Formula  Case  Method  Remark  Reaction energy (to the separated products) [eV]  Reaction energy (to the adsorbed products, before desorption) [eV]  Desorption energy of the gaseous product [eV]
hydrogen-passivated germanium (110) surface outside the reaction site  reaction GeCl3* + H* → GeCl2* + HCl(g) (elimination from an adsorbed fragment; the group's Cl leaves with the other site's H) at two bonded surface atoms (Ge-GeCl3 and Ge-H), cell cross-section 1.36 nm² parallel to the surface  r2SCAN+rVV10  not checked against measurements  2.16  1.88  0.27